Simulation summary

Q: What does HSE give for the (01-12) surface plane of BaGa<sub>2</sub>O(BO<sub>3</sub>)<sub>2</sub> (#155) (top layer O (out of OB), then B (out of OB) and O, from the bulk band edges)?
A: The IP is 8.80 eV.

Q: What does r²SCAN give for the (100) surface plane of SnS<sub>2</sub> (tin(IV) sulfide) (#227) (top layer SnS<sub>2</sub>, then SnS<sub>2</sub>, from the bulk band edges)?
A: The IP is 6.77 eV.
As measured, SnS2 (P-3m1) has an ionisation energy of 6.44 eV (single crystal, 300 K, slight surface contamination, possible band bending, XPS).